substitutional Cl on the O site in amorphous In-Zn-O (In:Zn = 1:2) / DD-PBE0 (remark: a learned potential made the glass; not checked against measurements; the sites that gave a value needn't be typical; some of the neutral vacancies are shallow in r2SCAN, and may ionise in a larger cell) / standard deviation over sites of the Fermi level, counted upwards from the conduction band minimum, at which the ion takes two electrons and parts into a neutral O vacancy and a distant ion (charge +1) 0.19 eV
Cl_O defect in amorphous Ga2O3 / DD-PBE0 (remark: a learned potential made the glass; not checked against measurements) / standard deviation over sites of the Fermi level, counted upwards from the conduction band minimum, at which the ion takes two electrons and parts into a neutral O vacancy and a distant ion (charge +1) 0.16 eV